{"formula": "PbFCl-type BiOBr", "xc": "vdW-DF-cx", "lattice constant a [Å]": 3.926, "lattice constant c [Å]": 8.083, "measured": "a = 3.928, c = 8.116 Å (tetragonal)"}